compound; symmetry; case; theory; result; experiment
chalcopyrite silver gallium sulfide; -; neutral Ag vacancy (V_Ag); r2SCAN+rVV10; net magnetic moment of the vacancy supercell relative to the pristine supercell 0.00 μ_B; -
BiPb2AsTe2(11-1) surface; C2/c, #15; -; r2SCAN+rVV10; surface energy γ 0.47 J/m^2; -
zinc beryllium telluride Zn3BeTe4; I-42m, #121; -; the study of doping limits (r2SCAN, against HSE06's band edges); "p-type pinning energy relative to the VBM -0.64 eV; upper limit of the Fermi level under n-type doping, measured down from the CBM 0.94 eV"; -
barium bismuth niobium oxide Ba2BiNbO6; R-3, #148; -; the RPA on the rivals' mixture (on r2SCAN's orbitals); ΔE_RPA relative to the competing phase mixture 21 meV per atom; -
Sr2SiTe2Se2(010) surface; P21/m, #11; -; DFT-r2SCAN; surface energy γ 0.30 J/m^2; -
mercury indium selenide HgIn2Se2; R-3m, #166; -; vdW-DF3-opt2; net magnetic moment μ 0.00 Bohr magnetons per atom; -
Y8Si7CO28; Cm, #8; -; r2SCAN0; formation energy per atom -3.42 eV per atom; -
majindeite (Mo3Mg2O8); -; -; r2SCAN+U; "ρ 5.41 g/cm^3; E_compound − E_competing phases 68 meV per atom"; -
magnesium gold carbide Mg31AuC48; Cm, #8; -; DFT-r2SCAN; "shear modulus G 64 GPa; Young's modulus (Y) 162 GPa"; -
rubidium praseodymium cadmium telluride RbPrCdTe3; Cmcm, #63; -; r2SCAN+rVV10; formation energy per atom -1.29 eV per atom; -
WSi15N32; R-3, #148; -; DFT-HSE06; calculated electronic band gap 1.71 eV; -
lanthanum molybdenum oxide La5Mo2O12; C2/m, #12; -; a learned potential, on slabs that it relaxed and DFT didn't; "area-weighted surface energy of the Wulff shape (MLIP-relaxed slabs, no DFT relaxation) 1.06 J/m^2; percentage area of the dominant form in the equilibrium habit, from slabs optimised with a machine-learned interatomic potential and not DFT 54 %; flatness of the Wulff construction from slabs optimized with a machine-learned interatomic potential and not with DFT 1.179; elongation of the equilibrium crystal shape from slabs relaxed with a machine-learned potential rather than DFT 1.15; equilibrium morphology sphericity (slabs optimised by ML potential, not by DFT) 0.89"; -
Nd2PtSi2; C2/m; elements: metals; DFT-r2SCAN; formation energy E_f of the most favorable swap defect between two different elements 0.59 eV; -
Lu3BC3; Cmcm; (100) surface; DFT-r2SCAN; WF 3.39 eV; -
yttrium aluminum oxide Y6Al3O; Cmc21, #36; -; DFT-r2SCAN; "shear modulus G 29 GPa; Young's modulus (Y) 74 GPa"; -
indium(I) tetrafluoroborate; Pnma, #62; -; DFT-r2SCAN; formation energy per atom -2.73 eV per atom; -
intermetallic Li3Ir2Al4; P-3m1, #164; -; DFT-r2SCAN; formation energy per atom -0.68 eV per atom; -
stannite Cu2ZnSiTe4; I-42m; -; r2SCAN+rVV10; cell volume per atom 26.2 Å3/atom; -
ZnCu2SiTe2Se2; Fmm2, #42; -; r2SCAN+rVV10; cell volume per atom 23.5 Å3/atom; -
lanthanum gold oxide La3AuO; Pnma, #62; (121) slab; DFT-r2SCAN; surface energy γ 0.95 J/m^2; -
intermetallic MgPd2Cu(116) surface; I4/mmm, #139; -; DFT-r2SCAN; WF 4.15 eV; -
Mg3HgO4; Pmn21; -; HSE06 with spin-orbit coupling where it matters, at 300 K; electron density-of-states effective mass (HSE06) 0.34 m_0; -
scandium molybdenum nitride Sc3MoN4; P2/c, #13; -; DFT-r2SCAN; net magnetic moment μ 0.00 Bohr magnetons per atom; -
thallium nickel sulfide Tl2Ni3S4; Fmmm, #69; -; r2SCAN+rVV10; formation energy per atom -0.48 eV per atom; -
Ta2TeS3; Imm2; -; DFT-r2SCAN; "ρ 7.05 g/cm^3; E_compound − E_competing phases 47 meV per atom; E_coh 5.47 eV per atom; density of states at the Fermi energy 0.47 per eV per atom"; -
hR24-tungsten triboride; R-3m, #166; Ni at infinite dilution; DFT-r2SCAN; "solution energy of Ni 2.30 eV; enthalpy of solution of Ni at saturation 2.74 eV; ΔV_rel(Ni) -0.9 Å3"; -
lithium nickel aluminum oxide LiNi3AlO5; Cm, #8; -; r2SCAN+U; "site magnetic moment (max.) 1.66 μ_B; magnetisation μ_0M 0.00 T; energy of the lowest non-ferromagnetic order relative to the ferromagnetic state -78 meV per magnetic atom"; -
Mg2AsN3; Cmc21; -; DFT-r2SCAN; "ρ 3.83 g/cm^3; E_compound − E_competing phases -139 meV per atom; E_coh 4.10 eV per atom"; -
Ba8Sr8Ca8WMo7O48; F-43m; -; DFT-r2SCAN; net magnetic moment μ 0.00 Bohr magnetons per atom; -
Sc11Ge10; I4/mmm; interstitial H; DFT-r2SCAN; "binding energy for single-H insertion -0.14 eV; partial atomic volume of a single added H atom 3.2 Å3; ΔM_tot of the cell on adding one H atom 0.00 μ_B"; -
silver hafnium bromide Ag2HfBr6; R-3, #148; (11-26) slab; r2SCAN+D4; surface energy γ 0.21 J/m^2; -
indium nitride; -; NM calculation; r2SCAN+rVV10; formation energy per atom -0.15 eV per atom; InN (P63mc): formation enthalpy = -4.8 kcal/mol (298 K)